First-principles data

| Compound | Symmetry | System | Theory | Remark | log10 permeability in atoms/(m·s) at 100 °C | log10 permeability in atoms/(m·s) at 400 °C | log10 permeability in atoms/(m·s) at 800 °C |
|---|---|---|---|---|---|---|---|
| Mo | Im-3m | F_i diffusion, exposed to HF and H2 at 1 bar each, extrapolated from infinite dilution, ignoring compound formation | r2SCAN+rVV10 + harmonic transition-state theory on rescaled r2SCAN geometries and vibrations | not checked against measurements | -41.6 | -15.2 | -2.9 |